First-principles data

crystal, space group, system, lab value, theory, remark, result
H3 Na1 O5 S1, "Cc, #9", "N dopant on an O site (site 5 of 5), 10% N-doped", -, PBE0@PBE, doubtful, theoretical largest energy gap near the Fermi level 5.271 eV
Al1 In1 N2(110) surface, "I-42d, #122", 10.1 Å thick film, "Al0.5In0.5N (alloy, wurtzite, P63mc): optical gap 2.56 eV (film, sputtered on sapphire, degenerate n-type 10^20-10^21 cm-3, Burstein-Moss shifted)", PBE0@PBE, -, theoretical smallest direct gap 2.875 eV
BaSrHf2O6, Fm-3m, -, -, MACE-MPA-0 (machine-learned potential), -, θD from the mean sound velocity 483.2 K
beta-Ge3N4(0001) surface, "P63/m, #176", 4.6 Å thick film, -, DFT (PBE), -, electron affinity 5.50 eV